Computed values

At the r2SCAN shifted to the HSE06 gap level, LiPrTiO4 (space group P4/nmm) shows a no(589 nm) of 2.09 and a c-axis refractive index at 589 nm of 2.12.

According to r2SCAN+rVV10 shifted to the HSE06 gap, AuAsSe4 (space group No. 2) has an index of refraction at 589 nm along a principal axis tilted 38° from b of 3.16, a principal refractive index at 589 nm (46° from a) of 3.73 and a principal refractive index at 589 nm (45° from a) of 4.91.

At the r2SCAN+U shifted to the HSE06 gap level, Mn3Cr3Sb2O16 (space group Cm) shows an index of refraction along b at a wavelength of 589 nm of 2.25, a principal index of refraction at λ = 589 nm with vibration direction 14° from c of 2.38 and a principal refractive index at 589 nm (15° from a) of 2.69.

At the r2SCAN+rVV10 shifted to the HSE06 gap level, RaHgBr4 (space group No. 141) shows a no(589 nm) of 1.86 and a c-axis refractive index at 589 nm of 1.98.